formula  symmetry  theory  calculated electronic band gap [eV]
KNaGeO3  Pna21  HSE  5.01
Al5As3S3  Cm, No. 8  HSE  2.39